Simulation summary

Calculations on monoclinic lutetium oxyfluoride with r2SCAN+D4 yield a highest zone-center phonon frequency of the computed cell of 642.2 cm-1.
Calculations on NiPt2Au9 in C2/m, no. 12 with GGA-PBEsol yield a bulk modulus B0 of 194 GPa.
Calculations on Ga4AlNAs4 in R3m with HSE yield an average DOS within approximately ±0.2 eV of the Fermi level of 0.033 states/eV per atom.
With BLYP, we obtain for Pt2Cu3Ag3 in Fmmm, no. 69 a cell volume per atom of 16 Å³ per atom.
As measured, unstrained Fe3Ge (cubic, Pm-3m) has a saturation moment per atom of 1.65 μB. With BEEF-vdW, we obtain for L12 Fe3Ge (-1% uniaxial strain along [111]) a magnetization M of 1.6 μB/atom.
With WC, we obtain for K2CaSn2S4 in C2/m, no. 12 (+3.6% biaxial strain in the (100) plane) a calculated direct band gap of 1.035 eV.
With vdW-DF-C09, we obtain for Ca2MgS3 in P-3m1, no. 164 a cell volume per atom of 21 Å³ per atom.
With PET-OMat-S (machine-learned potential), we obtain for LaCd2HgSi in I4mm a formation energy per atom of -0.3 eV atom⁻¹.
With DFT-LDA, we obtain for Au2InSnBiSb in P-4m2 (remark: doubtful: it includes the strain energy of another functional's geometry) an energy relative to the composition-weighted average of Au2InSn2Sb and Au2InBi2Sb in their P-4m2 forms of -2.798 meV/atom.
Calculations on V4InSnC2 in P-6m2, no. 187 with GGA-PBEsol yield a lowest optical-branch frequency at the BZ center (negative for an imaginary mode) of 72.32 cm-1.
With DFT-LDA, we obtain for Ti4WGa3 in P4/mmm, no. 123 (remark: doubtful: it includes the strain energy of another functional's geometry) a formation energy per atom of -0.4 eV atom⁻¹.
Calculations on MgZn3Se2Te2 in Cm, no. 8 with r²SCAN yield an orientationally averaged effective hole mass (harmonic average) of 0.304 m_0.
With r²SCAN, we obtain for BiInO3 in Pna21 (+1.2% biaxial strain in the (001) plane) (remark: without LO-TO splitting) a maximum zone-center phonon frequency (no LO-TO splitting) of 583 cm-1.
Calculations on RbLaSSe in R3m, no. 160 with GGA-PBEsol yield a lowest optical-branch frequency at the BZ center (negative for an imaginary mode) of 67.48 cm-1, a directionally averaged lattice thermal conductivity κL at 300 K of 2.567 W/mK, a κL perpendicular to c at 300 K of 3.106 W/mK, a c-axis component of the lattice thermal conductivity tensor at 300 K of 1.488 W/mK, an average κL at 300 K (isotopically pure) of 2.595 W/mK and an orientationally averaged electronic relative permittivity εr,∞ of 5.114.
With SCAN, we obtain for Nb6PdAu in Pm-3, no. 200 an average DOS within approximately ±0.4 eV of the Fermi level of 1.084 states/eV per atom.
With DFT-LDA, we obtain for Lu2AsBi in R-3m, no. 166 (on the lattice of La2AsBi) a calculated VBM–CBM gap of 0.0 eV.